Compound  Symmetry  System  Method  Remark  E_surf [J m⁻²]
LiBiS2  R-3m  (10-17) surface  r²SCAN  -  0.32
Na2ReBr6  No. 162  (0001) slab  r2SCAN+rVV10  -  0.08
Na2MgBr2Cl2  No. 65  (1 1 0) slab  r2SCAN+rVV10  -  0.31
SrPd3Cu2  No. 191  (11-20) slab  r2SCAN+rVV10  -  1.65
Gd5Si2BO13  No. 6  (1 1 0) slab  r²SCAN  -  1.41
Y17Bi6SbO36  P1  (001) surface  r²SCAN  -  0.83
NbSb7F40  No. 2  (-1 1 1) slab  r2SCAN+rVV10  -  0.13
HfPtZn  No. 63  (0 1 1) slab  PBEsol  -  1.86
MgNi2Sb  No. 225  (2 2 1) slab, nonmagnetic calculation  PBEsol  perhaps lowered by a distortion  1.02
Be8Cd7ZnSn16P32  No. 81  (2 1 1) slab  r²SCAN  may be polar  0.89
RhGa15Ge4Sb8Te4  Cm  (110) surface  r2SCAN+rVV10  -  0.74
ZrV47N24  No. 8  (0 2 1) slab  r²SCAN  -  2.78
Ag2ZnSnS4  No. 82  (1 1 0) slab  r2SCAN+rVV10  -  0.76
ScSn2  I41/amd  (001) surface  r²SCAN  -  0.80
La2TlN  No. 63  (0 4 1) slab  r²SCAN  -  0.87
SiTe  No. 166  (0001) slab  r2SCAN+rVV10  -  0.15